First-principles data

Ti$_3$NbIr$_2$ (#65); r2SCAN; density of states within about 0.2 eV of the Fermi level 0.484 states/eV per atom; Drude plasma energy (mean over directions) 4.345 eV; resistivity times mean free path, ρλ (mean over directions) 13.64 10⁻¹⁶ Ω m²
Nb$_7$Mo (#139); OFR2; density of states within about 0.2 eV of the Fermi level 1.296 states/eV per atom